an O vacancy with added H and Cl near the interface of SiO2 on Si0.75Ge0.25(001) strained to Si, 0.3 Å into the Si0.75Ge0.25 from interface 1 | HISS (remark: one site in one model; not checked against measurements) | passivation reaction energy (negative if exothermic) exchanging atoms with H2 molecules and Cl2 molecules at a Fermi level at mid-gap of Si0.75Ge0.25: -2.08 eV | passivation reaction energy (negative if exothermic) from HCl (Fermi level at mid-gap of Si0.75Ge0.25): -1.06 eV